Calculated properties

Calculations on the band of the Hf-Cl stretch of Cl bonded to Hf (the higher in wavenumber of 2 such; one mode per cell) at the reacting site after the step Ta-O-H* + HfCl4 → Ta-O-HfCl3* + HCl (earlier: TaCl5 binds at O-H and loses Cl as HCl, then H2O replaces the grafted group's Cl with OH, releasing HCl (four times)) on α-cristobalite SiO2(101) surface with 4.9 single silanol groups per nm² (slab model with a cell area of 1.6 nm²) with r²SCAN+rVV10 (remark: not checked against measurements; the product may have lower forms; less sure, as it couples to atoms that were held) yield an infrared intensity (per cell, field normal to the surface) of 36 km/mol.